r²SCAN predicts that lukkulaisvaaraite (Ag2Pd14Te9) has a 16 component of the elastic stiffness tensor in Voigt notation of -6.4 GPa.
r²SCAN predicts that CoPdSn4 in R-3m has a 11 component of the elastic stiffness tensor in Voigt notation of 142 GPa, a 12 component of the elastic stiffness tensor in Voigt notation of 74.6 GPa, a 13 component of the elastic stiffness tensor in Voigt notation of 74.9 GPa, a 33 component of the elastic stiffness tensor in Voigt notation of 137 GPa, a 44 component of the elastic stiffness tensor in Voigt notation of 40.6 GPa and a 14 component of the elastic stiffness tensor in Voigt notation of 1.4 GPa.